initially bare NiAl(110), after adsorbing 4.3 N per nm², 0.92 nm² cell; RPBE//r2SCAN+rVV10 (remark: a rebuilt layer, which a real surface needn't reach; r2SCAN+rVV10 missed its lab check on level shifts); ΔWF vs. unmodified surface -0.38 eV
Al(110) surface carrying 6.7 adsorbed iodine atoms per nm², with no termination before adsorption, 0.90 nm² cell; r2SCAN+rVV10 (remark: this method missed its lab check on level shifts); ΔWF vs. unmodified surface 0.55 eV